Within DFT-PBEsol, the band of the bend of OH bonded to Si (mixed with the Si-O stretch of OH bonded to Si; motion of the slab's own bonds; the higher in wavenumber of 2 such; one mode per cell) at the reacting site after the step O-HfCl3* + iPrOH → O-HfCl2(OiPr)* + HCl (earlier: HfCl4 binds at O-H and loses Cl as HCl) on Q³ α-cristobalite SiO2(101) surface (4.9 SiOH nm⁻²) (1.6 nm² cell) (remark: such values missed their lab check in r2SCAN+rVV10; another conformer than in r2SCAN+rVV10; the product may have lower forms) is found to have a harmonic wavenumber of 968 cm-1.